Calculated properties

* Cs4MgP2 [R-3m]: PBEsol atomic volume 44.0 A^3/atom
* MgAuBiTe3 [P2_1/m], Na incorporated on the Mg sublattice, sublattice concentration 1/4: HSE06 N(E) within ~0.4 eV of E_F 0.055 states/eV per atom
* Ba4SbTe2Cl [I4/mmm], (100) slab, film 13.7 angstroms in thickness: PBEsol E_vac − E_CBM 2.70 eV
* La3Bi2Te [P-3m1], (11-20) surface, 6.9 Å film: PBEsol surface energy γ 0.96 J m⁻²